DFT results

Within PET-OMAD-S (machine-learned potential), hexagonal NiSb is found to have an elastic constant C44 of 64.41 GPa, a Poisson's ratio (Hill average) of 0.298, a longitudinal speed of sound in a polycrystal of 4.558 km/s, a transverse speed of sound in a polycrystal of 2.445 km/s and an elastic Debye temperature of 316.9 K.